Computed values

DFT (r2SCAN) predicts that a neutral O interstitial in HfNb2IrO8 (Cmmm) (24-atom cell, from the pure elements) has a formation energy of -0.3 eV. hybrid DFT (HSE06) predicts that a neutral Pd antisite on the Zn site (PdZn) (next to 1 Pd, 9 Zn and 2 Zr) in ZrPdZn11 (#2) (26-atom supercell, referenced to the pure elements) (remark: doubtful: it includes the strain energy of another functional's geometry) has a formation energy of -0.9 eV. DFT-PBEsol predicts that a neutral Rh-on-Zn antisite in BaRh2Zn (R3m) (32-atom cell, from the pure elements) has a formation energy of 0.9 eV. DFT-PBEsol gives a neutral vacant C site (Va_C) (site 2 of 2) in TaV5C6 (#12) (36-atom supercell, referenced to the pure elements) a formation energy of -0.3 eV. DFT-PBEsol gives a neutral vacant Ga site (VGa) (4-fold site) in Ba5Ga5Si (#187) (33-atom supercell, referenced to the pure elements) a formation energy of 1.7 eV. PET-OMat-S (machine-learned potential) gives a neutral vacant Ge site (VGe) in Zr3Ti3Ge2Si (#157) (27-atom supercell, referenced to the pure elements) a formation energy of 3.9 eV. hybrid DFT (HSE06) gives a neutral Mg vacancy (next to 1 Ir, 3 Mg and 3 Pd) in Mg6IrPd2 (P-3m1) (36-atom cell, from the pure elements) (remark: doubtful: it includes the strain energy of another functional's geometry) a formation energy of 0.7 eV. DFT (LDA) predicts that a neutral native Cd interstitial (Cd_i) in Cd2HgTe3 (#5) (24-atom supercell, referenced to the pure elements) (remark: doubtful: it includes the strain energy of another functional's geometry) has a formation energy of 0.5 eV. DFT (r2SCAN) gives a neutral vacant Ti site (VTi) (site 1 of 3) in SrTi2O5 (#5) (48-atom supercell, referenced to the pure elements) a formation energy of 12.7 eV. DFT (r2SCAN) predicts that neutral N in an interstitial position (N_i) in Th7Te12 (#174) (38-atom supercell, Te-rich conditions) has a formation energy of -2.9 eV. DFT-PBEsol predicts that a neutral O vacancy (3-fold site) in grattarolaite (Fe3PO7) (R3m) (33-atom cell, from the pure elements) (remark: not the ground state) has a formation energy of 2.7 eV. hybrid DFT (HSE06) gives a neutral vacant Ti site (VTi) (site 1 of 3) in ordered Hf0.625Ti0.375C (#1) (48-atom supercell, referenced to the pure elements) (remark: doubtful: it includes the strain energy of another functional's geometry) a formation energy of 10.6 eV. DFT (r2SCAN) gives a neutral Ta vacancy in Ta2NbMoCo12 (C2) (32-atom cell, from the pure elements) a formation energy of 2.6 eV. MACE-MPA-0 (machine-learned potential) predicts that a neutral Mg antisite on the Ba site (MgBa) in Ba2MgAg7 (#115) (30-atom supercell, referenced to the pure elements) has a formation energy of 1.6 eV. hybrid DFT (HSE06) predicts that a neutral He interstitial in Sc6ReO12 (R-3) (38-atom cell, from the pure elements) has a formation energy of 1.3 eV. SevenNet-0 (machine-learned potential) predicts that a neutral vacant Nb site (VNb) in PdNb2S6 (#12) (27-atom supercell, referenced to the pure elements) (remark: doubtful: it includes the strain energy of another functional's geometry) has a formation energy of 4.7 eV. SevenNet-l3i5 (machine-learned potential) predicts that a neutral vacant Pd site (VPd) (4-fold site) in La2Pd4P3 (#5) (36-atom supercell, referenced to the pure elements) has a formation energy of 1.1 eV. DFT (r2SCAN) gives a neutral vacant Cu site (VCu) in L21 TiCu2In (32-atom supercell, referenced to the pure elements) a formation energy of 0.4 eV. DFT (LDA) gives a neutral Sr antisite on the Pt site (SrPt) in BaSrPtZn (#160) (28-atom supercell, referenced to the pure elements) (remark: doubtful: it includes the strain energy of another functional's geometry) a formation energy of 3.6 eV. hybrid DFT (HSE06) predicts that a neutral Pt antisite on the Ti site (PtTi) (site 2 of 2) in Ti2Pt2Se7Te (#6) (24-atom supercell, referenced to the pure elements) (remark: doubtful: it includes the strain energy of another functional's geometry) has a formation energy of 2.8 eV. PET-MAD-S 1.6 (machine-learned potential) predicts that a neutral Ga antisite on the Sc site (GaSc) in ScGaAlN3 (#36) (24-atom supercell, referenced to the pure elements) has a formation energy of 2.8 eV. PET-OMAD-S (machine-learned potential) gives a neutral vacant Al site (VAl) (6-fold site) in Rh2Al3 (#164) (30-atom supercell, Al-rich conditions) a formation energy of 3.1 eV. PET-MAD-S 1.6 (machine-learned potential) gives a neutral Pd antisite on the Al site (PdAl) (11-fold site) in PdAl6Ge2 (#157) (27-atom supercell, referenced to the pure elements) a formation energy of -1.4 eV. DFT-PBEsol predicts that a neutral W-on-Nb antisite in NbW2 (P-3m1) (36-atom cell, Nb-rich) has a formation energy of 0.2 eV. DFT (r2SCAN) gives a neutral vacant Co site (VCo) in CoPt4 (#139) (25-atom supercell, Co-rich conditions) a formation energy of 1.5 eV. r2SCAN+SOC gives a neutral Sr vacancy in SrAg6Sn2 (P4/mmm) (36-atom cell, from the pure elements) (remark: doubtful: it includes the strain energy of another functional's geometry) a formation energy of 3.4 eV. PET-OMat-S (machine-learned potential) predicts that a neutral Sn antisite on the Al site (SnAl) in Hf5AlSn2 (#15) (32-atom supercell, referenced to the pure elements) has a formation energy of 0.0 eV. DFT (r2SCAN) predicts that a neutral vacant Se site (VSe) (6-fold site) in a sheet of Mg2Al2S2Se3 (36-atom supercell, referenced to the pure elements) has a formation energy of 4.4 eV. r2SCAN+SOC gives a neutral As antisite on the In site (AsIn) (site 2 of 3) in In6N5As (#157) (36-atom supercell, referenced to the pure elements) a formation energy of 2.3 eV. hybrid DFT (HSE06) gives a neutral Ge vacancy in SrRhIrGe2 (I-4m2) (25-atom cell, from the pure elements) (remark: doubtful: it includes the strain energy of another functional's geometry) a formation energy of 3.3 eV. hybrid DFT (HSE06) gives a neutral vacant Zr site (VZr) in a sheet of ZrSnS4 (36-atom supercell, referenced to the pure elements) a formation energy of 7.2 eV. DFT-PBEsol predicts that a neutral vacant Ta site (VTa) (site 1 of 3) in Ta3MoAs3P (#8) (24-atom supercell, referenced to the pure elements) has a formation energy of 2.5 eV.